First-principles data

compound & case & functional & remark & nuclear quadrupole coupling constant C_Q of ¹⁷O [MHz] & EFG asymmetry parameter η \\
\hline
amorphous In-Ga oxide (In:Ga = 2:1) & O atom (bonded to 1 In and 2 Ga; 2.53 Å from the defect) at an O vacancy (charge +2; the missing O was bonded to 3 In and 1 Ga; nearest metals Ga at 1.8 Å, In at 2.1 Å, In at 2.1 Å, In at 2.6 Å and Ga at 3.8 Å) & DFT (r2SCAN) & such values missed their lab check; a learned potential made the glass; includes a lasting rearrangement of the glass & 3.80 & 0.46 \\
amorphous In-Ga-Zn-O (In:Ga:Zn = 2:1:3) & O atom (bonded to 2 Ga and 1 Zn at 1.82 to 1.95 Å), defect-free, quenched sample 4 & DFT (r2SCAN) & such values missed their lab check; a learned potential made the glass & -5.13 & 0.73 \\